Computed values

orthorhombic vanadium pentoxide [No. 59], phosphorus on the oxygen site (2-fold site), site fraction 1/20 by HSE (remark: doubtful) => theoretical maximum bandgap in the neighbourhood of the Fermi energy 0.750 eV; vs experimental value: undoped V2O5 (Pmmn): band gap 2.17 eV
orthorhombic UH2O4 [No. 64], neutral uranium-site vacancy, periodic cell with 56 atoms by GGA-PBEsol => theoretical maximum bandgap in the neighbourhood of the Fermi energy 1.536 eV, theoretical ε(lowest unoccupied) − ε(highest occupied) 1.536 eV